Computed values

| Crystal | Space group | System | Theory | Remark | Formation energy [eV] |
|---|---|---|---|---|---|
| SnGe2Si7 | P1 | neutral Si vacancy (site 6 of 7), 30-atom cell, from the pure elements | DFT-HSE06 | doubtful: it includes the strain energy of another functional's geometry | 2.67 |